HSE06 predicts that CHf2 [Fd-3m] has a density of states within about 0.4 eV of the Fermi energy of 0.298 states/eV per atom.
vdW-DF2 predicts that the Fe_Ru defect in Ni2RuW [I-4m2] (1-in-8 replacement) has a density of states within about 0.4 eV of the Fermi energy of 0.979 states/eV per atom, a spin polarization near the Fermi level of -3.50 %, a total spin magnetic moment of the cell of 0.951 Bohr magnetons and a max. atomic spin moment ms of 1.129 Bohr magnetons.
EV93 predicts that ScTeY [P4/nmm] has a density of states within about 0.4 eV of the Fermi energy of 0.837 states/eV per atom.
r2SCAN predicts that the neutral V_As defect in AsNaTe2Zr2 [R-3m] (24-atom host supercell) has a density of states within about 0.4 eV of the Fermi energy of 0.386 states/eV per atom.
BLYP predicts that the neutral V_Li defect (site 2 of 3) in IrLi5O4 [C2/m] (30-atom host supercell) has a density of states within about 0.4 eV of the Fermi energy of 0.296 states/eV per atom, a spin polarization near the Fermi level of -64.62 %, a total spin magnetic moment of the cell of 7 Bohr magnetons and a max. atomic spin moment ms of 1.426 Bohr magnetons.
BEEF-vdW gives the P_Se defect (site 3 of 5) in Se5Ti3 [P-1] (1-in-20 replacement) a density of states within about 0.4 eV of the Fermi energy of 0.633 states/eV per atom.
r2SCAN+SOC predicts that CHfSZr [P-3m1] has a density of states within about 0.4 eV of the Fermi energy of 0.210 states/eV per atom.
LDA gives Sr2AlIn [Cm] a density of states within about 0.4 eV of the Fermi energy of 0.712 states/eV per atom.
r2SCAN gives the Re_Al defect in L12 titanium trialuminide [Pm-3m] (1-in-24 replacement) a density of states within about 0.4 eV of the Fermi energy of 0.456 states/eV per atom.
r2SCAN predicts that the neutral V_Sb defect (site 2 of 2) in ordered InAs0.2Sb0.8 [C2/m] (30-atom host supercell) has a density of states within about 0.4 eV of the Fermi energy of 0.477 states/eV per atom.
PBEsol predicts that CaIn6Pd [P4/mmm] has a density of states within about 0.4 eV of the Fermi energy of 0.337 states/eV per atom.
LDA gives the Cd_Si defect in epsilon-FeSi-type nickel monosilicide (1-in-16 replacement) a density of states within about 0.4 eV of the Fermi energy of 0.343 states/eV per atom.
PBEsol predicts that the neutral V_Ti defect in Al2Ti [Pmmn] (24-atom host supercell) has a density of states within about 0.4 eV of the Fermi energy of 0.717 states/eV per atom.
LAK predicts that the Bi_Ta defect in tantalum disilicide [P3112] (1-in-9 replacement) has a density of states within about 0.4 eV of the Fermi energy of 0.289 states/eV per atom.
r2SCAN gives HfTi5V2N4 [Pm] a density of states within about 0.4 eV of the Fermi energy of 0.534 states/eV per atom.
SCAN predicts that Y3AlO [Pm-3m] has a density of states within about 0.4 eV of the Fermi energy of 0.579 states/eV per atom.
r2SCAN predicts that the neutral V_Zn defect (10-fold site) in Ag9SrZn3 [C2/m] (26-atom host supercell) has a density of states within about 0.4 eV of the Fermi energy of 0.316 states/eV per atom.
HSE06 gives the In_Ga defect in CoGaY [P31m] (1-in-9 replacement) (remark: doubtful: the cells may differ in a second way, such as a distortion that only some of them made, so their differences needn't come from the stated change) a density of states within about 0.4 eV of the Fermi energy of 0.489 states/eV per atom.
SG4 predicts that the As_Si defect in LaMg2Si2 [I4/mmm] (x_As = 10%) has a density of states within about 0.4 eV of the Fermi energy of 0.418 states/eV per atom.
r2SCAN predicts that the neutral Cu_Ti defect in ordered Hf0.5Ti0.5CuGe2 [P4mm] (32-atom host supercell) has a density of states within about 0.4 eV of the Fermi energy of 0.361 states/eV per atom.
r2SCAN predicts that C3HfNbTa [P4mm] has a density of states within about 0.4 eV of the Fermi energy of 0.287 states/eV per atom.
PBEsol predicts that Mg substituting for In (next to 4 Ga and 8 In) in In6GaBi [P4/mmm] (1 in 24) has a density of states within about 0.4 eV of the Fermi energy of 0.435 states/eV per atom.
N12 predicts that the W_Mo defect in Hf2MoZn2 [Cmmm] (1-in-7 replacement) has a density of states within about 0.4 eV of the Fermi energy of 0.783 states/eV per atom.
r2SCAN+rVV10 gives Hg substituting for Zn in MgRh4ZnGa2 [P4/mmm] (1 in 4) a density of states within about 0.4 eV of the Fermi energy of 0.299 states/eV per atom.